According to hybrid DFT (HSE06), CaMg2Sb2 (P-3m1) has a theoretical smallest valence-to-conduction band separation at the same k-point of 2.06 eV.
At the DFT (r2SCAN) level, the (110) surface of Sb2(SeO3)2(SeO4) (C2/c) shows an E_surf of 0.29 J m-2.